Computed values

When LaAgAs2 [#57] is calculated with DFT-r2SCAN, the DOS(EF) is 0.095 per eV per atom. We ran DFT-r2SCAN on Ca2Zn4In3Ga [#115] and found that its DOS(EF) is 0.36 per eV per atom. When CrPd5Sb [#123] is calculated with DFT-r2SCAN, the DOS(EF) is 0.53 per eV per atom. We ran DFT-r2SCAN on Nb4GeB2As [#187] and found that its DOS(EF) is 0.38 per eV per atom. We ran DFT-r2SCAN on U3Fe4Ge4 [#71] and found that its DOS(EF) is 0.88 per eV per atom. When NiMo3S4 [#2] is calculated with DFT-r2SCAN, the DOS(EF) is 0.35 per eV per atom. When V3Cr3B4 [#38] is calculated with DFT-r2SCAN, the DOS(EF) is 0.42 per eV per atom. We ran DFT-r2SCAN on ScFeSi [#139] and found that its DOS(EF) is 0.62 per eV per atom. We ran DFT-r2SCAN on MnPd3Cu [C2/c] and found that its DOS(EF) is 0.35 per eV per atom. We ran DFT-r2SCAN on Sc6Zn2Ga [#71] and found that its DOS(EF) is 0.83 per eV per atom. We ran DFT-r2SCAN on La2Ru5Si4 [#69] and found that its DOS(EF) is 0.18 per eV per atom. We ran DFT-r2SCAN on MgAg2Bi [P4/mmm] and found that its DOS(EF) is 0.21 per eV per atom. When L12 Mn3Ir [#221] is calculated with DFT-r2SCAN, the DOS(EF) is 0.37 per eV per atom. When Sr2Ir3PdGa4 [#115] is calculated with DFT-r2SCAN, the DOS(EF) is 0.38 per eV per atom. We ran DFT-r2SCAN on Ta3Nb2W3 [#71] and found that its DOS(EF) is 0.85 per eV per atom. When ScZrIn6 [P4/mmm] is calculated with DFT-r2SCAN, the DOS(EF) is 0.35 per eV per atom.